Simulation summary

amorphous InGaZnO4, O atom (bonded to 2 Ga and 1 Zn; to 1 In and 2 Ga without the defect; 2.56 Å from the defect) at an O vacancy holding two H (charge 0; as two H on metals; the missing O was bonded to 2 In and 1 Ga; nearest metals In at 2.0 Å, Ga at 2.0 Å, In at 2.9 Å, Ga at 3.6 Å and Ga at 3.9 Å) by HSE06 on r²SCAN geometries (remark: such values missed their lab check; a learned potential made the glass; includes a lasting rearrangement of the glass) -> quadrupole coupling C_Q of ¹⁷O 5.67 MHz